Q: What does r2SCAN give for a neutral N vacancy (site 2 of 5) in Zr5V2C2N5 (P1) (28-atom cell) (remark: doubtful: the cells may differ in a second way, such as a distortion that only some of them made, so their differences needn't come from the stated change)?
A: The average DOS within approximately ±0.4 eV of the Fermi level is 0.376 states/eV per atom.

Q: What does BEEF-vdW give for an Ag dopant on a Pt site (Ag_Pt) in orthorhombic SnPt2Sr5 (Fmmm) (on 1 of 8 sublattice sites)?
A: The average DOS within approximately ±0.4 eV of the Fermi level is 0.603 states/eV per atom.

Task: estimate the PBEsol result for a neutral Zn-on-Ag antisite (site 2 of 3) in La2Ag4ZnGa3 (P-4m2) (30-atom cell).
Answer: average DOS within approximately ±0.4 eV of the Fermi level 0.622 states/eV per atom

Q: What does r²SCAN+SOC give for tetragonal Zn4Pt2La (P4_2/mnm)?
A: The average DOS within approximately ±0.4 eV of the Fermi level is 0.375 states/eV per atom.

Task: estimate the HSE06 result for neutral antisite Al on the Ta sublattice (Al_Ta) in tetragonal AlCoIrTa (P4mm) (periodic cell with 32 atoms).
Answer: average DOS within approximately ±0.4 eV of the Fermi level 0.440 states/eV per atom

Q: What does optB86b-vdW give for a Sn dopant on a Zn site (Sn_Zn) (site 1 of 2) in hexagonal Zn3Ni2Ca (P6/mmm) (11.1% Sn doping)?
A: The average DOS within approximately ±0.4 eV of the Fermi level is 0.518 states/eV per atom.

Q: What does mBEEF give for a neutral H interstitial (H_i) in orthorhombic W3Ta13 (Amm2) (periodic cell with 32 atoms)?
A: The average DOS within approximately ±0.4 eV of the Fermi level is 1.068 states/eV per atom.

Q: What does vdW-DF2 give for orthorhombic BiNiZr (Pmma)?
A: The average DOS within approximately ±0.4 eV of the Fermi level is 0.705 states/eV per atom.

Task: estimate the r2SCAN result for a neutral Cu vacancy defect (Vac_Cu) in monoclinic CuCoAc2O6 (C2/m) (periodic cell with 40 atoms) (remark: doubtful: the cell isn't fully relaxed).
Answer: average DOS within approximately ±0.4 eV of the Fermi level 0.275 states/eV per atom, DOS spin polarization near EF -34.62 %, net spin magnetic moment per cell 3.575 Bohr magnetons and largest atomic spin magnetic moment 1.898 Bohr magnetons

Q: What does r²SCAN+D3(BJ) give for a neutral vanadium vacancy defect (Va_V) (next to 6 Ga and 6 V) in tetragonal Ga3V5 (I-4m2) (periodic cell with 32 atoms)?
A: The average DOS within approximately ±0.4 eV of the Fermi level is 0.684 states/eV per atom.

Q: What does BEEF-vdW give for tetragonal Ga2RhRu (P4/mmm)?
A: The average DOS within approximately ±0.4 eV of the Fermi level is 0.448 states/eV per atom.

Q: What does r²SCAN+rVV10 give for a neutral N interstitial (N_i) in triclinic GaIn3La3 (P-1) (periodic cell with 28 atoms)?
A: The average DOS within approximately ±0.4 eV of the Fermi level is 0.711 states/eV per atom.

Task: estimate the HSE06 result for a Co dopant on a Rh site (Co_Rh) (site 2 of 2) in tetragonal Al5CuRh4 (P4/mmm) (on 1 of 16 sublattice sites).
Answer: average DOS within approximately ±0.4 eV of the Fermi level 0.176 states/eV per atom

Task: estimate the AM05 result for orthorhombic BiSnAu3Sb (Cmcm).
Answer: average DOS within approximately ±0.4 eV of the Fermi level 0.435 states/eV per atom

Q: What does HSE06 give for trigonal PbSnSc6S (P3m1)?
A: The average DOS within approximately ±0.4 eV of the Fermi level is 0.721 states/eV per atom.

Q: What does HISS give for Mg3In (P63/mmc)?
A: The average DOS within approximately ±0.4 eV of the Fermi level is 0.368 states/eV per atom.